Computed values

When a (110)-oriented surface of InIrY2 (P4/mmm) (4.9-Å-thick slab) is calculated with SevenNet-0 (machine-learned potential), the E_surf is 0.9 J m⁻².
When a (100)-oriented surface of ZnHg2Cd2Se5 (I-4m2) (8.5-Å-thick slab) is calculated with SG4 (remark: doubtful: it includes the strain energy of another functional's geometry), the E_surf is 0.2 J m⁻².
When the (10-10) surface of Mg3Y3Rh2Zn (P-62m) (12.8 Å film) is calculated with DFT-PBEsol, the E_surf is 1.3 J m⁻².
We ran DFT-HSE06 on a (001)-oriented surface of RuNb2 (I4/mmm) (9.6-Å-thick slab) (remark: doubtful: it includes the strain energy of another functional's geometry) and found that its E_surf is 3.6 J m⁻².
We ran DFT-r2SCAN on a (10-10)-oriented surface of Zn3PdPt2Zr3 (P-62m) (12.4-Å-thick slab) and found that its E_surf is 2.1 J m⁻².
When the (100) surface of α-V2O5 (Pmmn) (5.3 Å film) is calculated with DFT-r2SCAN, the E_surf is 0.4 J m⁻².
We ran mBEEF on the (10-11) surface of BaCa2Mg2Sn2 (R-3m) (8.7 Å film) (remark: doubtful: it includes the strain energy of another functional's geometry) and found that its E_surf is 0.7 J m⁻².
We ran DFT (LDA) on a (11-20)-oriented surface of HfYP2 (R-3m) (3.8-Å-thick slab) (remark: doubtful: it includes the strain energy of another functional's geometry) and found that its E_surf is 1.6 J m⁻².
We ran DFT-HSE06 on a (010)-oriented surface of Ni3PtSi4 (P2_1/m) (5.1-Å-thick slab) (remark: doubtful: it includes the strain energy of another functional's geometry) and found that its E_surf is 1.8 J m⁻².
We ran BEEF-vdW on the (001) surface of MoRh2 (Pnma) (8.2 Å film) (remark: doubtful: it includes the strain energy of another functional's geometry) and found that its E_surf is 2.8 J m⁻².
When a (110)-oriented surface of CuPt2Co (P4/mmm) (5.7-Å-thick slab) is calculated with DFT-r2SCAN, the E_surf is 2.1 J m⁻².
When a (10-10)-oriented surface of ZnSc3N (R-3c) (7.1-Å-thick slab) is calculated with DFT-r2SCAN, the E_surf is 1.9 J m⁻².
When the (110) surface of rock-salt ScSe (Fm-3m) (3.8 Å film) is calculated with DFT-PBEsol, the E_surf is 0.9 J m⁻².
When a (100)-oriented surface of ZnBeSe2 (Pmn2_1) (9.5-Å-thick slab) is calculated with DFT-r2SCAN, the E_surf is 0.4 J m⁻².
We ran WC on a (100)-oriented surface of Zn2AuLaSi (Imm2) (12.7-Å-thick slab) (remark: doubtful: it includes the strain energy of another functional's geometry) and found that its E_surf is 1.5 J m⁻².
When the (010) surface of MgZn3SeTe3 (Cm) (4.3 Å film) is calculated with HISS (remark: doubtful: it includes the strain energy of another functional's geometry), the E_surf is 0.2 J m⁻².